DFT results

Si in Fd-3m, Sb at an Si lattice site, negative Frank partial (vacancy type),, Burgers vector 1/3⟨111⟩, line along ⟨110⟩, fault plane (111), core structure: 5/7 ring, with every atom fourfold, one defect per 15.4 Å of line | HSE06 on r2SCAN geometries (remark: the same calculation in r2SCAN missed its lab check) | segregation energy to the dislocation for charge state +1, sign chosen so that positive means attraction: 0.46 eV